Simulation summary

formula & symmetry & functional & remark & ΔE$_f$ [eV/atom] & experiment \\
\hline
TiRhP & P$\bar{6}$2m & hybrid DFT (HSE06) & doubtful: it includes the strain energy of another functional's geometry & -1.32 & - \\
I$_6$In$_2$LaNa & No. 146 & DFT (r2SCAN) & - & -1.33 & - \\
HfWS$_2$Te$_2$ & P$\bar{6}$m2 & vdW-DF2 & - & -0.75 & - \\
CsZnAs & C2/m & DFT (PBEsol) & - & -0.40 & - \\
KPF$_6$ & Fm$\bar{3}$m & optB88-vdW & - & -2.75 & KPF6 (phase not stated): formation enthalpy = -2337 kJ/mol, or -3.028 eV/atom \\
Ta$_2$Mo$_2$CN$_3$ & Pmm2 & vdW-DF-cx & doubtful: it includes the strain energy of another functional's geometry & -0.78 & - \\
InGa2P2As & Imm2 & DFT (LDA) & - & -0.31 & - \\
GeSn$_2$Se$_6$ & C2/m & PET-OMat-S (machine-learned potential) & doubtful: it includes the strain energy of another functional's geometry & -0.24 & - \\